Computed values

Crystal; Space group; System; Method; Result; experiment
Sn2InCuP4; I-4; -; PET-MAD-S 1.6 (machine-learned potential); "isotropic shear modulus μ (Hill approximation) 32.87 GPa; Hill-averaged Young's modulus 84.97 GPa; elastic stiffness coefficient c11 94.58 GPa; elastic stiffness coefficient c12 54.48 GPa; elastic stiffness coefficient c13 55.26 GPa; elastic stiffness coefficient c33 95.67 GPa"; -
Li3NbS4; P-43m; -; GGA-PBEsol; calculated lowest direct band-gap energy E_dir 3.066 eV; -
hexagonal La2O3; P-3m1; (0001) plane strained biaxially by -0.8%; GW (G0W0@PBE); calculated lowest direct band-gap energy E_dir 5.819 eV; La2O3 (C-form, Ia-3): optical gap 5.6 eV (film, onset of strong absorption, UV absorption edge)
La2ScAlN4; R3m; -; GGA-PBEsol; ΔEf -1.28 eV/atom; -
AuPd3Ag3Sb; Pmmm; -; GGA-PBEsol; mean density of states in a window of roughly ±0.2 eV centred on EF 0.336 states/eV per atom; -
hexagonal close-packed Mg; -; -; LDA+SOC; mean Fermi speed 10.09 10⁵ m/s; -
Sn3CSi; R3m; -; PET-MAD-S 1.6 (machine-learned potential); volume per atom 23.3 Å³/atom; -
Ga2AlP3; P3m1; -; GGA-PBEsol; volume per atom 20.2 Å³/atom; -